First-principles data

bare Cu(111) surface, surface Cu atom (bonded to 9 Cu, and to Cl of the adsorbate; level with the adsorbate-free surface's top heavy atom; one of 9 alike) beside the adsorbed product of the step MoCl3* → MoCl2* + Cl* (earlier: MoCl5 dissociates at its bond to Cl, then the fragment gives Cl to the face), at a coverage of 1.14/nm² by RPBE ΔSCF on r2SCAN+rVV10 geometries (remark: its lab check passed, but had no case like this; the product may have lower forms) → copper 2p3/2 electron binding energy below the Fermi level after calibration against a single experimental peak 932.64 eV, Cu 2p3/2 core-level shift with respect to the substrate line -0.17 eV
bare Ru(0001) surface, Cu atom (in C5H7CuO2; bonded to O, and to 3 Ru of the surface) of the adsorbed product of the step Cu(acac)2 → Cu(acac)* + acac*, at a coverage of 0.99/nm² by RPBE ΔSCF on r2SCAN+rVV10 geometries (remark: its lab check passed, but had no case like this; its calibration, in a metal, may not carry over; the product may have lower forms; less sure for a transition metal in a compound) → copper 2p3/2 electron binding energy below the Fermi level after calibration against a single experimental peak 932.11 eV